compound & symmetry & system & functional & remark & result \\
\hline
α-Al$_2$O$_3$ & R$\bar{3}$c & interstitial ruthenium atom, charge 0, spin 1, about S6 symmetry, nucleus: Al with 6 O at 1.84 to 2.13 Å and 1 Ru at 2.20 Å, 2.2 Å from the atom with the most spin, mean of 2 alike & HSE06 hybrid DFT & the ground state is unsure; the isotropic part lacks core polarization & principal ²⁷Al hyperfine coupling of smallest magnitude -24.8 MHz; principal ²⁷Al hyperfine coupling of second-largest magnitude -27.2 MHz; largest-magnitude principal component of A(²⁷Al) -27.2 MHz \\
gas-phase silylation Ni(dmap)2 + SiH2Cl2 → Ni(SiHCl2)(dmap) + Hdmap & - & Hdmap: 1-dimethylamino-2-propanol, dmap: 1-dimethylamino-2-propoxide & transition-state theory with Eckart tunneling on r2SCAN-D4//ωB97X-D3(BJ) (ωB97X-V for some structures) & not checked against measurements; needs a change of spin, so may be far slower; another path, which needs no crossing of spins, may set the rate & log10 k$_{HPL}$ (triplet pathway, T = 100 °C, k in cm³/molecule/s) -25.2; log10 k$_{HPL}$ (triplet pathway, T = 200 °C, k in cm³/molecule/s) -23.0; log10 k$_{HPL}$ (triplet pathway, T = 300 °C, k in cm³/molecule/s) -21.5; log10 k$_{HPL}$ (triplet pathway, T = 400 °C, k in cm³/molecule/s) -20.5 \\